DFT results

At the DFT (r2SCAN) level, Sc3GeN (No. 127) shows a relative change in magnetic moment per unit volumetric strain, (dM/M)/(dV/V) of 2.52 and an inverse volume compressibility of 120 GPa.